We ran PBEsol on the PRuSr (100) surface (No. 129) (film thickness 4.0 Å) and found that its specific surface energy is 1.28 J/m². When the AlTa6W5 (001) surface (No. 71) (film thickness 13.6 Å) is calculated with r2SCAN+rVV10, the specific surface energy is 3.48 J/m². When the (100) surface of TiW2NbO8 (Cmm2) (10.1 Å film) is calculated with r2SCAN+SOC (remark: doubtful: it includes the strain energy of another functional's geometry), the specific surface energy is 1.24 J/m². We ran PBEsol on the AsAuTe (001) surface (No. 12) (film thickness 13.1 Å) and found that its specific surface energy is 0.28 J/m². We ran HISS on the (010) surface of MnFeB2 (Amm2) (7.2 Å film) (remark: doubtful: it includes the strain energy of another functional's geometry) and found that its specific surface energy is 2.80 J/m². We ran r2SCAN on the (001) surface of BaAu2SiSe4 (I222) (12.4 Å film) and found that its specific surface energy is 0.29 J/m². We ran MACE-MPA-0 (machine-learned potential) on the (100) surface of YbAu2Si2 (I4/mmm) (4.3 Å film) and found that its specific surface energy is 0.82 J/m². We ran r2SCAN on the S2Si (010) surface (No. 33) (film thickness 11.6 Å) and found that its specific surface energy is 0.64 J/m². We ran PBEsol+D3(BJ) on the (100) surface of NaAgIn2Te4 (I-42m) (12.8 Å film) (remark: doubtful: it includes the strain energy of another functional's geometry) and found that its specific surface energy is 0.79 J/m². We ran HSE06 on the Ni6Pt5V (001) surface (No. 71) (film thickness 16.9 Å) (remark: doubtful: it includes the strain energy of another functional's geometry) and found that its specific surface energy is 2.00 J/m². When the LaRu3Ta2 (110) surface (No. 123) (film thickness 6.6 Å) is calculated with r2SCAN+SOC (remark: doubtful: it includes the strain energy of another functional's geometry), the specific surface energy is 2.06 J/m². When the (100) surface of YCu2Zn (Pnma) (10.2 Å film) is calculated with HSE06 (remark: doubtful: it includes the strain energy of another functional's geometry), the specific surface energy is 1.35 J/m². We ran SevenNet-l3i5 (machine-learned potential) on the Ge2Pd3SiTi3 (10-10) surface (No. 189) (film thickness 11.3 Å) and found that its specific surface energy is 1.59 J/m². We ran PET-OMat-S (machine-learned potential) on the HgMnSe2 (11-20) surface (No. 166) (film thickness 10.0 Å) and found that its specific surface energy is 0.38 J/m². When the (010) surface of α-Rb2Te (Pnma) (5.5 Å film) is calculated with HSE06, the specific surface energy is 0.15 J/m². We ran r2SCAN on the C3PZr4 (11-20) surface (No. 166) (film thickness 8.4 Å) and found that its specific surface energy is 2.76 J/m². When the Ga3Mg (111) surface (No. 221) (film thickness 4.8 Å) is calculated with PET-OMAD-S (machine-learned potential), the specific surface energy is 0.53 J/m². We ran r2SCAN on the AsBaGe (11-20) surface (No. 187) (film thickness 4.6 Å) and found that its specific surface energy is 0.39 J/m². When the (010) surface of ScInZnSe3 (P21/m) (7.8 Å film) is calculated with TPSS (remark: doubtful: it includes the strain energy of another functional's geometry), the specific surface energy is 0.37 J/m². We ran MACE-MPA-0 (machine-learned potential) on the Fe2Ni2Pd (100) surface (No. 127) (film thickness 13.5 Å) and found that its specific surface energy is 2.00 J/m². When the (110) surface of NaAlSe2 (I-42d) (11.7 Å film) is calculated with PET-OMat-S (machine-learned potential), the specific surface energy is 0.38 J/m². When the S2Sr (010) surface (No. 15) (film thickness 9.0 Å) is calculated with HSE06, the specific surface energy is 0.69 J/m². We ran PET-OMAD-S (machine-learned potential) on the Br4Cs2Pb (100) surface (No. 12) (film thickness 18.7 Å) and found that its specific surface energy is 0.13 J/m². We ran PBEsol on the CeCuOS (100) surface (No. 129) (film thickness 3.8 Å) and found that its specific surface energy is 0.86 J/m².